Simulation summary

AlIn2N5Sc2 (R3m) by PBEsol0 -> calculated energy gap 3.7 eV
Au2Ga2MgSr (P-3m1) by PET-OMAD-S (machine-learned potential) -> bulk elastic modulus 64 GPa
ZnGe4O9 (C2) by rigid-ion Morse (force field) (remark: doubtful: it relaxed to a cell whose proportions differ from the given one's by over 8%) -> lowest zone-center optical phonon frequency (negative if imaginary) -76.06 cm⁻¹
BaHN (I4mm) by AM05 (remark: doubtful) -> electron effective mass 0.43 m_0
Cd2GeP4Sn (I-4), (100) biaxial strain, ε = +2.4% by r²SCAN -> cell volume per atom 24 A^3/atom
PtS2Se2Ti (P-3m1) by DFT-LDA -> bulk elastic modulus 62 GPa
BaTe4Tl2 (Cccm) by r2SCAN-L -> heat of formation -0.7 eV atom⁻¹
Ge2Si (I41/amd), (110) biaxial strain, ε = -1% by DFT-LDA -> cell volume per atom 21 A^3/atom